Calculations on AgAu$_3$Al (space group Cm, no. 8) with PET-OMAD-S (machine-learned potential) (remark: doubtful: the cell and its end members may not have kept one structure) yield an energy of mixing from Au4Al and Ag4Al in the I4/m structure of -26.68 meV/atom.